Computed values

monoclinic Al<sub>3</sub>Te<sub>2</sub>Se (C2/m, monoclinic)
functional: AM05
remark: doubtful: it includes the strain energy of another functional's geometry
ΔE<sub>mix</sub> vs. Fm-3m AlTe and Fm-3m AlSe: 14.60 meV/atom